Task: estimate the PBEsol result for Gd on Si's site in 3C-SiC (F-43m) (charge -1) (remark: from a small supercell, whose images affect the defect strongly).
Answer: Gd–C distance to the 4 nearest C neighbors 2.21 Å and Gd–C stretching force constant for the 4 nearest C neighbors 13.0 eV/Å²